Computed values

When CoAl2 (space group Fm-3m) is calculated with PBEsol with the coupling to phonons, the Sommerfeld constant γ is 6.62 mJ/(mol K²).
We ran PBEsol with the coupling to phonons on TiAl3-type Pd3Tl (space group I4/mmm, no. 139) and found that its Sommerfeld constant γ is 3.96 mJ/(mol K²).